Computed values

crystal	symmetry	system	functional	remark	CBM depth below vacuum [eV]
Mg2Ta2O7	P-1	(001) surface, ending in O over O and Ta, from the bulk band edges	r²SCAN	-	3.7
KCN (potassium cyanide)	Pmmn	(100) face, outermost layer half a plane of KCN, subsurface KCN, from the bulk band edges	HSE	-	0.2
Sm2Ta2O7Cl2	C2/m	(100) surface, ending in Cl (out of OCl) over Sm, O (out of OCl) and O, from the bulk band edges	r²SCAN	4f levels left out	4.4
CrCsO7P2 (110)	P2_1/c	outermost layer O, subsurface CsO and Cs, from the bulk band edges	HSE	-	2.1
β-Li2TiO3	C2/c	(101) surface, ending in Li2TiO3 over Li2TiO3, from the bulk band edges	HSE	-	2.3
RbH2PO2	Pnma	(210) surface, ending in H over O, from the bulk band edges	r²SCAN	-	0.6
rubidium gold selenide RbAuSe	Cmcm	(100) face, outermost layer RbAuSe, subsurface RbAuSe, from the bulk band edges	HSE	-	2.2
iron aluminum silicide Fe3Al2Si3	P-1	(10-1) face, outermost layer FeAl, subsurface Si, from the bulk band edges	HSE	-	3.2
BaFPZn (100)	P4/nmm	outermost layer BaFPZn, subsurface BaFPZn, from the bulk band edges	HSE	-	2.6
yttrium gallium fluoride YGaF6	Fm-3m	(110) face, outermost layer 2 F, subsurface YGaF2, from the bulk band edges	r²SCAN	-	3.1
tetragonal zirconium oxide sulfide (100)	-	outermost layer ZrOS, subsurface ZrOS, from the bulk band edges	r²SCAN	-	4.8
barium antimonide Ba5Sb3	P6_3/mcm	(0001) face, outermost layer half a plane of Ba, subsurface Ba3Sb3, from the bulk band edges	HSE	-	1.7